DFT-PBE gives a Bi atom occupying a Si lattice site (site 1 of 2) in HfZrSi2O8 (I-4m2, tetragonal) (1 in 6) a net spin moment of the cell of 1 μB and a largest spin moment on one atom of 0.275 μB.